Co (P6_3/mmc), (0001) cleavage through a layer of substitutional Si on Co sites, 4.78 Si per nm² or 1 per 4 primitive cells of the plane, neutral cell, cut between atomic planes 1.98 Å apart by PBEsol -> unrelaxed E_sep (opening δ = 0.25 Å) 0.411 J/m^2, unrelaxed E_sep (opening δ = 0.45 Å) 1.046 J/m^2, unrelaxed E_sep (opening δ = 0.51 Å) 1.254 J/m^2, unrelaxed E_sep (opening δ = 0.65 Å) 1.734 J/m^2, unrelaxed E_sep (opening δ = 0.9 Å) 2.518 J/m^2, unrelaxed E_sep (opening δ = 1.4 Å) 3.631 J/m^2
CH3F(ads) → CH3(ads) + F(ads) on Al-terminated θ-phase CuAl2(001) by rev-vdW-DF2 (remark: not checked against measurements) -> reaction energy with each species adsorbed separately -2.43 eV
initially clean amorphous InGaZnO4 with 0.9 O atoms per nm² each replaced by 2 F, 1.16 nm² cell by r2SCAN+rVV10 (remark: from a provisional projection; one patch of a glass that a learned potential made) -> average In-O back-bond ICOHP before surface modification (bonds that stay intact, surface In that receives 1 added F) -4.47 eV, post-modification mean ICOHP of surviving back bonds to O at surface In bonded to 1 added F -4.50 eV
a-Ta2O5 slab with 4.7 surface OH per nm², reaction Ru(acac)3 → Ru(acac)2* + acac* (Ru(acac)3 = tris(acetylacetonato)ruthenium), 1.27 nm² cell, gas at 10 Pa by transition-state theory on rev-vdW-DF2//r2SCAN+rVV10 (remark: this method missed its lab check on sticking probabilities; a lower path may exist; crowded by its periodic images; one patch of a glass that a learned potential made; other bonds change too; the product can fall back, so it assumes a further step that takes 1 s; the saddle may be that of another motion; the slab has a lower form; with estimated vibrations) -> log10(net TOF / s⁻¹) at 150 °C, without competing reactions -22.1, log10(net TOF / s⁻¹) at 250 °C, without competing reactions -20.2, log10(net TOF / s⁻¹) at 350 °C, without competing reactions -19.7, log10(net TOF / s⁻¹) at 450 °C, without competing reactions -19.4
SiCl2(CH3)2(ads) on Ir(111) by rev-vdW-DF2 (remark: this method missed its lab check) -> E_ads (negative if bound) -0.57 eV, formation energy w.r.t. CH4(g) + SiH4(g) + HCl(g) + H2(g) -2.01 eV
fluorinated β-Ga2O3 (010) surface with an F coverage of 11.6 nm⁻², ligand transfer F* + Hacac → acac* + HF, which hands acac to a top Ga atom (originally bonded to 3 F and 2 O), 1.37 nm² cell by rev-vdW-DF2//r2SCAN+rVV10 (remark: not checked against measurements; the surface is metastable, as it has a lower form) -> reactant adsorption energy before reaction (negative means binding) -1.69 eV, energy change of reaction, separated reactants to products after desorption -0.63 eV, reaction energy with products still adsorbed, relative to the separated reactants -1.22 eV, product desorption energy 0.58 eV, reaction energy with the surface in its lowest-energy configuration found, separated reactants to separated products -0.87 eV
CH2F + CN dissociation channel of the isolated CH2FCN molecule, parent molecule: fluoroacetonitrile by B2GP-PLYP-D3(BJ)//ωB97X-D3(BJ) (remark: not checked against measurements) -> energy required to break the bond at T = 0 K 5.07 eV
polar orthorhombic (Pca21) ZrO2 with uncompensated vacancies on 6.25% of the O sites, stress-free, Zr32O60 cell, single domain, axis 1 the long one and 3 along the polarization as counted from fluorite by r2SCAN+rVV10 (remark: not checked against measurements) -> second-order elastic constant C44 86 GPa, second-order elastic constant C55 90 GPa, second-order elastic constant C66 126 GPa
Si(100)-(2×1) slab with one OH at the same end of every dimer in a row and one H at the opposite end, C atom (bonded to 3 H and O; one of 4 alike) of intact adsorbed Hf(OMe)4, coverage 0.85 per nm² by HSE06 ΔSCF on r2SCAN+rVV10 geometries (remark: not checked against measurements) -> shift in carbon 1s binding energy from that of C bonded to 3 H and O in vapor-phase hafnium tetramethoxide -1.14 eV
zinc blende GaN with Hf on 12.5% of the cation sites and compensating vacancies on 4.17% of the cation sites, stress-free, one quasi-random Ga40Hf6N48 cell by LDA (remark: not checked against measurements) -> energy above the wurtzite phase 40.5 meV per formula unit
clean Si(001)-2×1, strained by +3.0% in its plane, reaction As (second layer) + Si (top layer) → As (top layer) + Si (second layer) (direct exchange between the top two layers; the two bonded atoms swap places directly, with no adatom or vacancy to help), 2.51 nm² cell by r2SCAN+rVV10 (remark: not checked against measurements; a bare dimer is flat rather than buckled in some state; a higher saddle may lie on the way; a structure isn't fully relaxed; its electronic state is in doubt; on this stretched face a flat dimer may be lower) -> activation energy 1.26 eV, reverse barrier height with respect to an intermediate 2.18 eV
N2H4* dissociation to 2 NH2* on the Ru(0001) surface covered with 5.9 NH per nm², 1.02 nm² cell by harmonic transition-state theory on RPBE//rev-vdW-DF2 -> log₁₀ of the forward rate constant kf (s⁻¹) at 200 °C 10.3, log₁₀ of the forward rate constant kf (s⁻¹) at 300 °C 10.8, log₁₀ of the forward rate constant kf (s⁻¹) at 400 °C 11.2
BeTe (F-43m), (111) CTB, a rotation twin by LDA on r2SCAN geometries -> change in electron potential energy across the fault in the direction of the cation face -0.025 eV
a-InGaZnO (In:Ga:Zn = 3:1:1), Ga atom (bonded to 4 O; 2.93 Å from the defect) at interstitial H (charge -1; as H on metal; nearest metals In at 1.8 Å, In at 2.2 Å, Ga at 2.9 Å, In at 3.0 Å and Zn at 3.7 Å) by r2SCAN (remark: not checked against measurements; a learned potential made the glass; usually not the lowest form at this charge; includes a lasting rearrangement of the glass; without the cell's charged background, about 0.2 eV higher per unit of positive charge; with the core hole its sign may differ) -> Ga 1s binding energy shift in the initial-state approximation, relative to the Ga mean in the pristine film -0.32 eV, initial-state ΔBE(Ga 1s) vs. the same atom without the defect -0.12 eV
sodium interstitial in amorphous Ti37Al27C36, relaxed from the largest voids, mean over sites by r2SCAN (remark: a learned potential made the glass) -> magnetic moment on Na at its relaxed site 0.0 Bohr magnetons, nearest-neighbour distance from Na at its equilibrium position 2.37 angstrom
gas-phase formation of Zn(CH3)I and CH4 from Zn(CH3)2 and HI by protonolysis by ωB97X-D3(BJ) -> newly formed Zn–I bond distance in product 1 2.42 angstrom, Mayer bond order (MBO) of the newly formed Zn–I bond in the first product 1.10, Hirshfeld partial charge on the Zn atom of the first product 0.45 e, H–C internuclear separation for the new bond in the second-listed product 1.10 angstrom, Mayer bond order of the second product's new hydrogen–carbon bond 1.00
the gas-phase dissociative electron attachment e⁻ + SiF2(NH2) → SiF2⁻ + NH2 by B2GP-PLYP-D3(BJ)//ωB97X-D3(BJ) (remark: not checked against measurements) -> thermodynamic threshold energy at 0 K 2.31 eV
a-InGaZnO (In:Ga:Zn = 1:1:4), O atom (bonded to 1 In, 1 Ga and 1 Zn; 3.04 Å from the defect) at an O vacancy (charge 0; the missing O was bonded to 1 In, 1 Ga and 1 Zn; nearest metals In at 1.1 Å, Zn at 1.8 Å, Ga at 2.9 Å, Zn at 3.1 Å and Zn at 3.3 Å) by LAK on r2SCAN geometries (remark: such values missed their lab check; a learned potential made the glass) -> C_Q (e²qQ/h) of ¹⁷O 3.80 MHz
vitreous HfSiO4, reaction Hf-O + HCl → Hf-Cl + H-O of one molecule with one Hf-O bond, at one 2.16 Å bond picked as typical, with the attacked Hf bonded to 7 O, and the leaving O to 1 Si and 2 Hf at angles of 91° and 137° to the bond by PBE0-D3(BJ) on r2SCAN+rVV10 geometries (remark: barely checked against measurements; a learned potential made the glass; probably about 0.2 eV too low, to judge by coupled cluster on molecules; the search is unsure in glasses with a metal; the attacked bond doesn't fully break) -> energy of the transition state with respect to the separated reactants (free molecule and glass) 0.47 eV, activation barrier ΔE‡ referenced to the molecule's most stable precursor state at the bond 0.47 eV
a-InGaZnO (In:Ga:Zn = 1:3:6), In atom (bonded to 5 O; to 6 O without the defect; 2.63 Å from the defect) at an O vacancy holding one H (charge +1; as H on metal; the missing O was bonded to 1 In, 2 Ga and 1 Zn; nearest metals Ga at 1.8 Å, Zn at 1.9 Å, In at 2.6 Å, Ga at 2.9 Å and Ga at 3.3 Å) by HSE06 on r2SCAN geometries (remark: such values missed their lab check, which had only other elements; a learned potential made the glass; includes a lasting rearrangement of the glass) -> ¹¹⁵In quadrupolar coupling constant C_Q 343 MHz
aqueous Zr-O scission with HF as the etching species (Zr(OH)2F-OZr(OH)3 cluster for ZrO2), 3 further explicit waters, etchant at 1 mol/L, a path on which the metal first binds the new group by LC-ωPBE-D3(BJ)/SMD//B3LYP-D4 (remark: this method missed its lab check; includes the metal's uptake of water; the metal may hold too few waters; forms with a further bridge, which can be much lower, were left out) -> Gibbs free energy of the reactant complex relative to the separated reactants at 25 °C -70.2 kJ mol⁻¹, free energy of TS1 (Zr–F formation with H transfer) relative to the isolated reactants at 25 °C -34.1 kJ mol⁻¹, G_rel of the intermediate after coordination of a new non-water ligand to the metal and before bond cleavage (25 °C, reference: separated reactants) -90.5 kJ mol⁻¹, Gibbs energy at 25 °C of the second transition state, where the zirconium–oxygen bond breaks, referenced to infinitely separated reactants -80.5 kJ mol⁻¹, Gibbs free energy of the product complex relative to the separated reactants at 25 °C -96.8 kJ mol⁻¹
substrate-free brookite-type TiO2 film ((100) orientation, 6 cation layers), indexed on a 9.2 × 5.4 × 5.1 Å cell, with 4 H2O taken up on each face per 28 Å² cell by r2SCAN+rVV10 (remark: not checked against measurements) -> avg. cation Bader charge, cation layer no. 1 from surface, avg. of both faces 2.32 e, avg. cation Bader charge, cation layer no. 2 from surface, avg. of both faces 2.36 e, avg. cation Bader charge, cation layer no. 3 from surface, avg. of both faces 2.35 e
two-atom system of uncharged Mn and Re in free space, lowest electronic state found, positive if the Re end is positive by scalar-relativistic r2SCAN -> dipole at 0.7 Å internuclear separation -0.71 D, dipole at 0.8 Å internuclear separation -0.62 D, dipole at 0.9 Å internuclear separation -0.50 D, dipole at 1 Å internuclear separation -0.44 D, dipole at 1.1 Å internuclear separation -0.91 D, dipole at 1.2 Å internuclear separation -0.09 D
gaseous ZrEt4⁺, doublet, rearranged, cation of: tetraethylzirconium by ωB97X-D3(BJ) -> Hirshfeld charge of the zirconium atom 0.61 e, Zr Hirshfeld spin population 0.11